First-principles data

La-Sc-Ga compound LaSc₂Ga₄ (Immm), (100) facet, 8.1 Å film by SG4 -> electron work function 3.6 eV
Y-Ni-Zn compound Y₂NiZn₇ (P4̄m2) by AM05 -> mean density of states in a window of roughly ±0.4 eV centred on E_F 0.602 states/eV per atom
neptunium bromide NpBr₃ (P6₃/m), (0001) facet, 6.5 Å film by PBEsol+SOC -> E_surf 0.4 J m-2
scandium manganese germanide ScMnGe (P4/nmm) by DFT (PBEsol) -> magnetic moment per atom 0.7 Bohr magnetons per atom
ZnSnSbBi (R3m), (112̄0) facet, 6.8 Å film by r2SCAN+SOC -> mean density of states in a window of roughly ±0.2 eV centred on E_F 0.525 states/eV per atom
InGa₇As₃Sb₅ (Pm), V_As× center (site 2 of 3), 32-atom cell, from the pure elements by DFT (r2SCAN) -> E_form 2.6 eV
PdGeTe (P2₁3) by optB86b-vdW -> mean density of states in a window of roughly ±0.4 eV centred on E_F 0.344 states/eV per atom
Nb-W compound NbW₈ (I4/mmm) by PET-OMat-S (machine-learned potential) -> elastic stiffness c44 113.8 GPa, Poisson's ratio (Voigt–Reuss–Hill average) 0.305, longitudinal wave velocity of the polycrystalline aggregate 5.029 km s⁻¹, speed of sound (shear waves, polycrystal) 2.666 km s⁻¹, Debye temperature from elastic constants 349.3 K
yttrium tantalum germanide YTaGe (P4/nmm), Sb_Ge center, 1 in 8 by hybrid DFT (HSE06) -> substitution energy E_sub 0.0 eV
Zr3Co2Au (P4/mmm), neutral Zr vacancy (13-fold site), 24-atom cell by N12 -> mean density of states in a window of roughly ±0.4 eV centred on E_F 1.003 states/eV per atom, electron spin polarization in an energy window around E_F 0.97 %, total spin moment m_s of the cell 3.218 μB, maximum site-projected spin moment 0.747 μB
Ni5Cu7 (P3m1) by DFT (PBEsol) -> formation energy 0.0 eV per atom
Y-Pd-Bi compound Y₆PdBi₂ (P31m), Biᵢ× center, 27-atom cell by DFT (r2SCAN) (remark: doubtful: a label or description may not fit the structure that was computed) -> mean density of states in a window of roughly ±0.4 eV centred on E_F 1.008 states/eV per atom
potassium iron silver fluoride KFeAgF₆ (C2), V_F× center (site 1 of 3), 27-atom cell by hybrid DFT (HSE06) (remark: doubtful: two programs disagree under PBEsol) -> theoretical largest gap near E_F 1.958 eV
Cs₂SeCl₆ (Fm3̄m), (110) facet, 10.9 Å film by hybrid DFT (HSE06) -> avg. NN distance r_NN 2.663 Å, extent of the slab's atomic coordinates along the surface normal 10.79 Å, minimum distance between any two atoms 2.339 Å
CaNiSiGe2 (I4mm) by DFT (PBEsol) -> average volume per atom 17 Å^3/atom
nickel oxide NiO (Fm3̄m), Sb_Ni center, 1 in 16 by DFT (PBEsol) (remark: not the ground state; doubtful: two programs disagree under PBEsol) -> mean density of states in a window of roughly ±0.4 eV centred on E_F 0.754 states/eV per atom, total spin moment m_s of the cell 23.23 μB, maximum site-projected spin moment 1.335 μB
scandium copper silver selenide Sc₃CuAg₂Se₆ (P3̄1m) by mBJ -> reciprocal of the direction-averaged inverse hole effective mass 0.413 m₀
Ag-In-Bi compound Ag₄InBi (F4̄3m), Cd_In center, 1 in 4 by DFT (r2SCAN) (remark: doubtful) -> substitution energy E_sub 0.2 eV
LaRh₂SbAs (P4/nmm) by DFT (r2SCAN) -> a 4.463 Å, c 10.15 Å, crystallographic density D_x 8.893 g/cm^3, avg. NN distance r_NN 2.686 Å, minimum distance between any two atoms 2.462 Å
ordered HfS₁.₅Se₀.₅, atomically thin sheet by DFT (r2SCAN) -> ionisation energy 6.4 eV
orthorhombic HgO, As_O center, 1 in 16 by r2SCAN+D3(BJ) -> theoretical largest gap near E_F 0.566 eV, theoretical highest occupied to lowest unoccupied eigenvalue gap 0.566 eV [observed: undoped HgO (Pnma): band gap 2.19 eV (photoconductivity)]
calcium palladium arsenide Ca₂Pd₆As₃ (P6̄2m), (101̄0) facet, 6.3 Å film by DFT (r2SCAN) -> mean density of states in a window of roughly ±0.2 eV centred on E_F 0.679 states/eV per atom
hafnium zirconium vanadium nitride Hf₂Zr₂VN₅ (C2/m) by PET-OMat-S (machine-learned potential) -> Voigt–Reuss–Hill shear modulus 127.0 GPa, E_Hill 323.8 GPa, Poisson's ratio (Voigt–Reuss–Hill average) 0.274, longitudinal wave velocity of the polycrystalline aggregate 6.520 km s⁻¹, speed of sound (shear waves, polycrystal) 3.637 km s⁻¹, Debye temperature from elastic constants 535.4 K
hexagonal Mn3Sn (P63/mmc), Si substituting for Sn, 1 in 6 by hybrid DFT (HSE06) (remark: doubtful: it includes the strain energy of another functional's geometry) -> substitution energy E_sub 0.5 eV
Sc-Hf-Rh compound ScHf₄Rh₅ (P4/mmm), (101) facet, 9.5 Å film by DFT (r2SCAN) -> mean density of states in a window of roughly ±0.2 eV centred on E_F 0.751 states/eV per atom
Pt4Ag2Se3S3 (P3m1) by DFT (PBEsol) -> formation energy -0.3 eV per atom
BaPdGe3 (I4mm), (100) surface, 9.1 Å film by DFT (PBEsol) -> E_surf 0.8 J m-2
Bi₂SSe₂ (Pnma) by TASK -> theoretical minimum direct band gap 1.979 eV
Ta-Rh-Al compound TaRh₂Al (P4/mmm) by DFT (PBEsol) -> mean density of states in a window of roughly ±0.2 eV centred on E_F 0.504 states/eV per atom, average Fermi velocity 5.901 10⁵ m/s, Voigt–Reuss–Hill shear modulus 117.7 GPa, E_Hill 302.9 GPa, elastic stiffness c11 412.3 GPa, elastic stiffness c12 127.7 GPa
Co2Pd2Ni (R3m), (11-20) surface, 5.2 Å film by DFT (PBEsol) -> mean density of states in a window of roughly ±0.2 eV centred on E_F 1.215 states/eV per atom, electron spin polarization in an energy window around E_F -76.97 %, maximum site-projected spin moment 2.009 μB
platinum nickel germanide PtNiGe₂ (P2₁/m), (010) facet, 3.6 Å film by hybrid DFT (HSE06) -> electron work function 5.1 eV
SrZnO2 (P3121), (10-10) surface, 11.4 Å film by DFT (r2SCAN) -> E_surf 1.1 J m-2